First-principles data

r2SCAN+rVV10//rev-vdW-DF2 gives Al_ad on Rh(111) (remark: the same calculation in rev-vdW-DF2 missed its lab check; the slab's lower magnetic state isn't used) a formation energy (against Al(s)) of -1.08 eV.
r2SCAN+rVV10//rev-vdW-DF2 gives BHN(C(CH3)(NCH3))(CH3) adsorbed on Ru(10-15) (remark: the same calculation in rev-vdW-DF2 missed its lab check; a bond is so stretched that an adsorbate may be little more than its pieces) a formation energy (against BH3(g), NH3(g), CH4(g) and H2(g)) of 0.05 eV.